Computed values

According to ωB97M-V/SMD//B3LYP-D4, the aqueous cleavage of the Si-Si bond of SiH2(NH2)-SiH3 (a cluster model of silicon-rich nitride) by HF (3 further explicit waters, etchant at 1 mol/L, associative path) (remark: this method missed its lab check; in ωB97M-V/SMD it lies below a neighboring minimum, so is no barrier from that side) has a G_rel of the 4th TS (2 hydrogen transfers, 25 °C, zero at separated reactants) of 21.3 kJ mol⁻¹.

According to r2SCAN + T-matrix and Boltzmann transport, Sn on Sb's site in zinc-blende GaSb (F-43m) (charge -1, no free-carrier scattering, 1e20 defects/cm³) (remark: this method missed its lab check on dopants that give free carriers; the defect's scattering is probably a little low) has a phonon heat conductivity at a temperature of 200 K of 50.6 W/(m·K), a phonon heat conductivity at a temperature of 400 K of 23.6 W/(m·K) and a phonon heat conductivity at a temperature of 600 K of 14.6 W/(m·K).